We ran r2SCAN on RbCuThS3 (#63) and found that its density is 5.00 g/cm³, its energy above competing phases is -69 meV/atom and its cohesive energy is 4.94 eV/atom.

When CsMnHfAsS2 (#63) is calculated with r²SCAN+rVV10, the density is 5.49 g/cm³, the energy above competing phases is 45 meV/atom and the cohesive energy is 4.67 eV/atom.

When Ti3Pt4Sb4 (#160) is calculated with r2SCAN, the density is 9.92 g/cm³, the energy above competing phases is 126 meV/atom, the cohesive energy is 5.02 eV/atom and the states at Fermi level is 0.28 per eV per atom.

We ran PBE on Ce2ScB5 (#51) and found that its density is 6.16 g/cm³, its energy above competing phases is 47 meV/atom, its cohesive energy is 6.08 eV/atom and its states at Fermi level is 0.61 per eV per atom.

We ran r²SCAN+rVV10 on Ba2MoO5 (Pnma) and found that its density is 6.23 g/cm³, its energy above competing phases is -35 meV/atom and its cohesive energy is 5.97 eV/atom.

We ran r2SCAN on FeSi (iron monosilicide) (#14) (no spin) and found that its density is 6.57 g/cm³, its cohesive energy is 4.85 eV/atom and its states at Fermi level is 0.418 per eV per atom. Measurements on FeSi (P213) find a density of 6.1 g/cm³.

We ran PBE on LiMn3Fe3P4 (#187) and found that its density is 5.93 g/cm³, its energy above competing phases is 10 meV/atom, its cohesive energy is 4.41 eV/atom and its states at Fermi level is 0.65 per eV per atom.

When ordered Hf0.5Ti0.5F3 (#148) is calculated with r²SCAN+rVV10, the density is 4.90 g/cm³ and the cohesive energy is 5.84 eV/atom.

When HoAgSe2 (#10) is calculated with r2SCAN, the density is 6.87 g/cm³ and the energy above competing phases is 19 meV/atom. Experiment gives HoAgSe2 (tetragonal, AgYbS2 type, I41md) a density of 7.42 g/cm³ (X-ray).

We ran r2SCAN on PbPtTe (#198) and found that its density is 11.85 g/cm³, its energy above competing phases is -25 meV/atom, its cohesive energy is 4.01 eV/atom and its states at Fermi level is 0.19 per eV per atom.

We ran r²SCAN+U on K4Mn3F12 (P2/m) and found that its density is 3.27 g/cm³ and its energy above competing phases is -14 meV/atom.

We ran r2SCAN on ZrTa2Os2Ir (#74) and found that its density is 17.16 g/cm³, its energy above competing phases is 97 meV/atom, its cohesive energy is 8.00 eV/atom and its states at Fermi level is 0.64 per eV per atom.

We ran r2SCAN on NaAg2TaTe4 (#111) and found that its density is 4.91 g/cm³, its energy above competing phases is 17 meV/atom and its cohesive energy is 3.41 eV/atom.

We ran r²SCAN+rVV10 on ZrBr (zirconium(I) bromide) (#129) and found that its density is 5.91 g/cm³, its energy above competing phases is 287 meV/atom and its cohesive energy is 4.63 eV/atom.

When NaHfI5 (#52) is calculated with r2SCAN, the density is 4.87 g/cm³, the energy above competing phases is 28 meV/atom and the cohesive energy is 3.11 eV/atom.

When UO2 (uranous oxide) (#71) is calculated with r2SCAN, the density is 10.95 g/cm³ and the cohesive energy is 7.38 eV/atom. Measurements on UO2 (cubic, Fm-3m) find a cohesive energy of 7.28 eV per atom (atomization enthalpy at 298 K, thermochemical cycle). Measurements on UO2 (fcc cubic, Fm-3m) find a density of 10.97 g/cm³.